Computed values

| crystal | symmetry | theory | result |
|---|---|---|---|
| Rb5CuP2 | P63/mmc, no. 194 | r²SCAN+rVV10 | energy of formation -0.36 eV per atom |
| PtSiS | Pca21, no. 29 | DFT (r2SCAN) | hole mass (along b) 0.38 m_e; hole mass (along a) 0.42 m_e; hole mass (along c) 0.72 m_e |
| La4RhCu | P21/m | DFT (r2SCAN) | plasma frequency 2.05 eV; rms Fermi velocity 2.29 ×10⁵ m/s; resistivity times mean free path 29.4 ×10⁻¹⁶ Ω m²; lowest plasma frequency 1.77 eV; highest plasma frequency 2.51 eV; resistivity times mean free path along best axis 20.1 ×10⁻¹⁶ Ω m² |
| Ba4Sr4Cu5Co3O24 | P1, no. 1 | r²SCAN+U | energy of formation -1.67 eV per atom |